Simulation summary

Compound & Symmetry & Functional & Remark & Result & experiment \\
\hline
Al4P3As & R3m & PET-OMat-S+D3(BJ) (machine-learned potential) & - & shear modulus (Hill average) 44.77 GPa; Young's modulus (Hill average) 114.0 GPa; elastic constant C11 152.5 GPa; elastic constant C12 54.16 GPa; elastic constant C13 44.70 GPa; elastic constant C33 163.4 GPa & - \\
Sn$_5$MgO$_6$ & Pmm2 & SevenNet-l3i5+D3(BJ) (machine-learned potential) & - & shear modulus (Hill average) 21.40 GPa; Young's modulus (Hill average) 53.69 GPa; Poisson's ratio (Hill average) 0.254 & - \\
In4GaBAl2Sb8 & Cm & MACE-MPA-0 (machine-learned potential) & - & shear modulus (Hill average) 18.56 GPa; Young's modulus (Hill average) 48.99 GPa; highest zone-centre vibration of the computed cell 396.6 cm⁻¹; energy of mixing from In2GaAlSb4 and In2BAlSb4 in the Pm structure -1.115 meV/atom & - \\
Ga$_2$In$_2$As$_3$N & Fmm2 & PET-OMAD-S (machine-learned potential) & - & shear modulus (Hill average) 35.65 GPa; Young's modulus (Hill average) 92.00 GPa; highest zone-centre vibration of the computed cell 488.7 cm⁻¹; energy of mixing from InGaAs2 and InGaN2 in the P-4m2 structure 83.36 meV/atom & - \\
NbTaLiNaO$_6$ & R3 & MACE-MPA-0 (machine-learned potential) & - & shear modulus (Hill average) 56.49 GPa; Young's modulus (Hill average) 142.2 GPa; elastic constant C11 182.2 GPa; elastic constant C12 49.30 GPa; elastic constant C13 56.75 GPa; elastic constant C33 195.1 GPa & - \\
Bi$_2$Sb$_2$Se$_3$Te$_3$ & Pm & PBE+D3(BJ) & doubtful & shear modulus (Hill average) 26.39 GPa; Young's modulus (Hill average) 65.34 GPa; Poisson's ratio (Hill average) 0.238 & - \\
LaRu3SiGe & P63/mmc & PET-OMAD-S (machine-learned potential) & - & shear modulus (Hill average) 74.65 GPa; Young's modulus (Hill average) 195.4 GPa; highest zone-centre vibration of the computed cell 395.5 cm⁻¹; Poisson's ratio (Hill average) 0.309; longitudinal speed of sound in a polycrystal 5.488 km/s; transverse speed of sound in a polycrystal 2.886 km/s & - \\
ordered Si$_{0.125}$Ge$_{0.875}$ & P$\bar{4}$3m & r²SCAN & - & shear modulus (Hill average) 57.33 GPa; Young's modulus (Hill average) 136.9 GPa; energy of mixing from Si and Ge in the Fd-3m structure 5.237 meV/atom; Poisson's ratio (Hill average) 0.194; Vickers hardness (empirical estimate) 8.657 GPa; longitudinal speed of sound in a polycrystal 5.515 km/s & - \\
cubic GaP & - & PBE+D3(BJ) & - & shear modulus (Hill average) 50.25 GPa; Young's modulus (Hill average) 126.2 GPa; elastic constant C11 132.3 GPa; elastic constant C12 62.97 GPa; elastic constant C44 64.46 GPa; Poisson's ratio (Hill average) 0.256 & shear modulus 56.5 GPa, Young's modulus 139 GPa (polycrystal, 298 K), C11 141.2 GPa (zincblende, single crystal, 300 K, n-type, 1-8e16 cm-3), C12 65.2 GPa (zinc blende), C44 70.47 GPa (single crystal, 300 K), Poisson's ratio 0.307 (zincblende) \\
NiFeS$_4$ & P2/m & MACE-MPA-0 (machine-learned potential) & - & shear modulus (Hill average) 74.19 GPa; Young's modulus (Hill average) 185.9 GPa; Poisson's ratio (Hill average) 0.253; longitudinal speed of sound in a polycrystal 6.839 km/s; transverse speed of sound in a polycrystal 3.934 km/s; elastic Debye temperature 539.5 K & - \\
cubic perovskite CdCsBr$_3$ & - & r²SCAN & - & shear modulus (Hill average) 14.31 GPa; Young's modulus (Hill average) 36.96 GPa; elastic constant C11 53.13 GPa; elastic constant C12 17.76 GPa; elastic constant C44 12.41 GPa; Poisson's ratio (Hill average) 0.292 & CdCsBr3 (hexagonal, P63/mmc): shear modulus 4.5 GPa (G44 = G55 component) \\
PbSb$_2$O$_6$ & P$\bar{3}$1m & GGA-PBEsol & - & shear modulus (Hill average) 43.72 GPa; Young's modulus (Hill average) 115.1 GPa; elastic constant C11 222.3 GPa; elastic constant C12 118.0 GPa; elastic constant C13 64.37 GPa; elastic constant C33 103.4 GPa & - \\
GaAuGeTeSe$_3$ & P1 & MACE-MPA-0 (machine-learned potential) & - & shear modulus (Hill average) 14.49 GPa; Young's modulus (Hill average) 37.34 GPa; highest zone-centre vibration of the computed cell 228.4 cm⁻¹; energy of mixing from AuGaGeSe4 and AuGaGeTe4 in the I-4 structure 3.405 meV/atom & - \\
ordered Ta$_{0.25}$Nb$_{0.75}$P & C2 & PET-OMat-S (machine-learned potential) & - & shear modulus (Hill average) 110.2 GPa; Young's modulus (Hill average) 276.8 GPa; highest zone-centre vibration of the computed cell 390.1 cm⁻¹; energy of mixing from NbP and TaP in the I41md structure 0.084 meV/atom; Poisson's ratio (Hill average) 0.256; longitudinal speed of sound in a polycrystal 6.680 km/s & - \\
Al7P3Sb2As2 & P1 & PET-OMat-S (machine-learned potential) & - & shear modulus (Hill average) 38.47 GPa; Young's modulus (Hill average) 96.71 GPa; highest zone-centre vibration of the computed cell 405.8 cm⁻¹; energy of mixing from Al7P3As4 and Al7P3Sb4 in the C2 structure 9.746 meV/atom & - \\
Si$_3$Sn$_2$Ge & Cm & PET-OMat-S (machine-learned potential) & - & shear modulus (Hill average) 38.25 GPa; Young's modulus (Hill average) 94.13 GPa; highest zone-centre vibration of the computed cell 445.8 cm⁻¹; energy of mixing from SiGe and SiSn in the Cm structure 4.144 meV/atom; Poisson's ratio (Hill average) 0.231; Vickers hardness (empirical estimate) 5.776 GPa & - \\